DFT-r2SCAN predicts that Li<sub>2</sub>CaYbBi<sub>2</sub> (space group #164) has a formation energy from the elements of -0.90 eV atom⁻¹.